First-principles data

Crystal; Space group; Case; Theory; Remark; Surface formation energy [J m⁻²]
Ca₂MgO₃(112̄0) surface; P3̄m1; 8.1 Å thin film; rev-vdW-DF2; doubtful: it includes the strain energy of another functional's geometry; 1.70
Mg₂Au₃Bi(101) surface; P4/mmm; 15.8 Å thin film; DFT-HSE06; doubtful: it includes the strain energy of another functional's geometry; 0.86
SrAl₂H₂(112̄0) surface; P3̄m1; 13.5 Å thin film; DFT-r2SCAN; doubtful: it includes the strain energy of another functional's geometry; 1.20
Sr₃Au₂Sn₂(001) surface; C2/m; 22.7 Å thin film; optB88-vdW; doubtful: it includes the strain energy of another functional's geometry; 0.72
gamma-lithium iron dioxide(001) surface; I4₁/amd; 6.1 Å thin film; rigid-ion Morse (force field); -; 2.21
Pt₃Te₂(101̄0) surface; R32; 7.8 Å thin film; DFT-PBEsol; -; 0.79
In₂Te(100) surface; Cmcm; 8.7 Å thin film; DFT-r2SCAN; -; 0.32
In₂Ga₃P₂Sb₃(010) surface; Cm; 8.5 Å thin film; vdW-DF3-opt1; doubtful: it includes the strain energy of another functional's geometry; 0.58
HfZr₂Ti₂N₅(110) surface; I4mm; 4.4 Å thin film; DFT-PBEsol; -; 1.57
Y₆In₅Ga(010) surface; Cmmm; 15.6 Å thin film; DFT-HSE06; doubtful: it includes the strain energy of another functional's geometry; 0.92
Al₅As₃Sb₂(010) surface; Cm; 4.2 Å thin film; MS2; doubtful: it includes the strain energy of another functional's geometry; 0.64
MnFe₇(100) surface; I4/mmm; 9.9 Å thin film; HISS; doubtful: it includes the strain energy of another functional's geometry; 1.88
TiTaAl₄(010) surface; Cmcm; 6.1 Å thin film; DFT-HSE06; doubtful: it includes the strain energy of another functional's geometry; 1.90
SrPd2In; R-3m; (11-20) surface, 11.5 Å film; DFT-HSE06; doubtful: it includes the strain energy of another functional's geometry; 0.89
SrPdSb(112̄0) surface; P6̄m2; 11.3 Å thin film; DFT-r2SCAN; -; 0.94
Ti₃GaN(100) surface; P4/mbm; 11.3 Å thin film; DFT (LDA); doubtful: it includes the strain energy of another functional's geometry; 2.49